DFT results

According to r2SCAN shifted to the HSE06 gap, EuGeRuO6 (P312, #149) has a refractive index at long wavelengths of 2.34, an electronic permittivity of 5.46, a refractive index at 589 nm of 2.61, a birefringence at long wavelengths of 0.127, a birefringence at 589 nm of 0.294 and an onset of direct absorption at 1 per μm of 2.54 eV. At the r2SCAN+U+rVV10 shifted to the HSE06 gap level, NaCaMnCl5 (C2/c, #15) shows a refractive index at long wavelengths of 1.65, an electronic permittivity of 2.72, a refractive index at 589 nm of 1.67, a birefringence at long wavelengths of 0.011, a birefringence at 589 nm of 0.012 and a Abbe number of 42. According to r2SCAN+rVV10 shifted to the HSE06 gap, C4H8AgNO4S2 (P2_1/c, #14) has a refractive index at long wavelengths of 1.81, an electronic permittivity of 3.27, a refractive index at 589 nm of 1.84, a birefringence at long wavelengths of 0.072, a birefringence at 589 nm of 0.078 and a Abbe number of 35. According to r2SCAN+rVV10 shifted to the HSE06 gap, Tl4Dy3BiS8 (R-3m) has a refractive index at long wavelengths of 2.82, an electronic permittivity of 7.94, a refractive index at 589 nm of 3.16, a birefringence at long wavelengths of 0.063, a birefringence at 589 nm of 0.066 and an onset of direct absorption at 1 per μm of 2.33 eV. At the r2SCAN+U shifted to the HSE06 gap level, monoclinic Li2FeSiO4 (P2_1/c, #14) shows a refractive index at long wavelengths of 1.70, an electronic permittivity of 2.88, a refractive index at 589 nm of 1.72, a birefringence at long wavelengths of 0.010, a birefringence at 589 nm of 0.011 and a Abbe number of 44. According to r2SCAN shifted to the HSE06 gap, Mg2ZnAs2 (Ibam, #72) has a refractive index at long wavelengths of 3.47, an electronic permittivity of 12.0, a refractive index at 589 nm of 4.08, a birefringence at long wavelengths of 0.120, a birefringence at 589 nm of 0.196 and an onset of direct absorption at 1 per μm of 0.76 eV. According to r2SCAN+rVV10 shifted to the HSE06 gap, LiHBrCl (Cm, #8) has a refractive index at long wavelengths of 1.65, an electronic permittivity of 2.71, a refractive index at 589 nm of 1.67, a birefringence at long wavelengths of 0.177, a birefringence at 589 nm of 0.191 and a Abbe number of 41. At the r2SCAN+rVV10 shifted to the HSE06 gap level, CeH2I3 (P-1, #2) shows a refractive index at long wavelengths of 1.84, an electronic permittivity of 3.37, a refractive index at 589 nm of 1.89, a birefringence at long wavelengths of 0.110, a birefringence at 589 nm of 0.133 and a Abbe number of 20. According to r2SCAN shifted to the HSE06 gap with spin–orbit coupling, double perovskite Cs2BiCuCl6 (Fm-3m) has a refractive index at long wavelengths of 2.23, an electronic permittivity of 4.96, a refractive index at 589 nm of 2.62, an onset of direct absorption at 1 per μm of 2.38 eV, a calculated onset above band gap of 0.65 eV and an onset of direct absorption at 10 per μm of 2.55 eV. According to r2SCAN+rVV10 shifted to the HSE06 gap, SnPTe3 (Pc) has a refractive index at long wavelengths of 3.87, an electronic permittivity of 15.0, a refractive index at 589 nm of 4.77, a birefringence at long wavelengths of 0.188, a birefringence at 589 nm of 0.348 and an onset of direct absorption at 1 per μm of 1.23 eV. At the r2SCAN+U shifted to the HSE06 gap level, FrFeCr2O8 (P-3, #147) shows a refractive index at long wavelengths of 2.05, an electronic permittivity of 4.20, a refractive index at 589 nm of 2.16, a birefringence at long wavelengths of 0.010, a birefringence at 589 nm of 0.023 and a Abbe number of 12. According to r2SCAN+rVV10 shifted to the HSE06 gap, C12H19N3O2 (P-1, #2) has a refractive index at long wavelengths of 1.63, an electronic permittivity of 2.65, a refractive index at 589 nm of 1.64, a birefringence at long wavelengths of 0.155, a birefringence at 589 nm of 0.167 and a Abbe number of 53. According to r2SCAN shifted to the HSE06 gap, AgMgGaF6 (P-31c) has a refractive index at long wavelengths of 1.46, an electronic permittivity of 2.13, a refractive index at 589 nm of 1.47, a birefringence at long wavelengths of 0.006, a birefringence at 589 nm of 0.006 and a Abbe number of 78. According to r2SCAN+rVV10 shifted to the HSE06 gap, CuRuBr6 (C2/m, #12) has a refractive index at long wavelengths of 2.77, an electronic permittivity of 7.65, a refractive index at 589 nm of 2.38, a birefringence at long wavelengths of 0.456, a birefringence at 589 nm of 0.449 and an onset of direct absorption at 1 per μm of 1.47 eV. According to r2SCAN shifted to the HSE06 gap, Ba2ThF8 (I4/mmm) has a refractive index at long wavelengths of 1.46, an electronic permittivity of 2.14, a refractive index at 589 nm of 1.47, a birefringence at long wavelengths of 0.000, a birefringence at 589 nm of 0.000 and a Abbe number of 87. Measurements on SnO2 (P42/mnm) find a refractive index of 1.997 (at 589 nm). Measurements on SnO2 (cassiterite, P42/mnm) find a size of the birefringence of 0.096 (at 589 nm, mean value, natural mineral). Measurements on SnO2 (rutile, P42/mnm) find an electronic permittivity of 3.92 (low temperature). According to r2SCAN shifted to the HSE06 gap, anatase-type SnO2 has a refractive index at long wavelengths of 1.86, an electronic permittivity of 3.46, a refractive index at 589 nm of 1.90, a birefringence at long wavelengths of 0.043, a birefringence at 589 nm of 0.044 and a Abbe number of 33.